compound  case  theory  remark  result
unsupported (110) nanosheet comprising 6 cationic layers of t-ZrO2 (P42/nmc)  indices for (a, b, c) = (3.6, 3.6, 5.2) Å, 2 NH3(ads) per 26 Å² on each side  r²SCAN+rVV10  not checked against measurements; it may have no barrier to the lower form; only metastable  distance between cation planes 1 and 2, counting inward from the surface (average of top and bottom faces) 2.452 Å; distance between cation planes 2 and 3, counting inward from the surface (average of top and bottom faces) 2.585 Å; distance between cation planes 3 and 4, counting inward from the surface (average of top and bottom faces) 2.532 Å
unsupported (001) nanosheet comprising 4 cationic layers of t-Hf0.5Zr0.5O2 (P42/nmc)  indexed on a 3.6 × 3.6 × 5.2 Å cell, Hf and Zr in alternate planes, in-plane lattice relaxed, with areas as cut, bare  r²SCAN+rVV10  not checked against measurements; the film left that phase as it relaxed, and what it became depends on the search  distance between cation planes 1 and 2, counting inward from the surface (average of top and bottom faces) 2.453 Å; distance between cation planes 2 and 3, counting inward from the surface (average of top and bottom faces) 2.766 Å
freestanding (-101)-oriented monoclinic HfO2 (P21/c) thin film with a thickness of 8 cation layers  1 O replaced by 2 Cl apiece on each surface per 35 Å² cell  r²SCAN+rVV10  not checked against measurements  distance between cation planes 1 and 2, counting inward from the surface (average of top and bottom faces) 1.867 Å; distance between cation planes 2 and 3, counting inward from the surface (average of top and bottom faces) 2.046 Å; distance between cation planes 3 and 4, counting inward from the surface (average of top and bottom faces) 1.969 Å; distance between cation planes 4 and 5, counting inward from the surface (average of top and bottom faces) 1.972 Å